DFT results

Formula  Space group  Case  Method  Remark  Result
tetragonal Cu2ZnGeTe4  I-4  Ni_{Zn}, 1 of 4 replaced  MS-PBEl  doubtful: the moment doesn't fit the electron count, so bands are partly filled on this k-mesh  calculated E_LUMO − E_HOMO 0.000 eV
triclinic Mg7CoGe6O21  P1  widely separated impurity pair  r2SCANh  -  calculated E_LUMO − E_HOMO 2.511 eV; total spin magnetic moment of the cell 2 Bohr magnetons; highest spin moment of any atom 1.100 Bohr magnetons
HfV2O7  Pa-3  Cd substituting for V, 1 in 8  DFT-HSE06  -  calculated E_LUMO − E_HOMO 2.789 eV; total spin magnetic moment of the cell 3 Bohr magnetons; highest spin moment of any atom 0.654 Bohr magnetons
BaAgBi  P63/mmc  Ca substituting for Ba, 1 in 8  DFT-r2SCAN  -  calculated E_LUMO − E_HOMO 0.000 eV